Simulation summary

[PBEsol] Ni3Sn (space group P63/mmc), (0001) surface, 6.3 Å film: mean distance to the nearest neighbour = 2.526 Å, distance between the film's outermost nuclei = 4.503 Å, shortest distance between two atoms = 2.502 Å
[PBEsol] KScO2 (space group R-3m): calculated smallest direct gap = 4.105 eV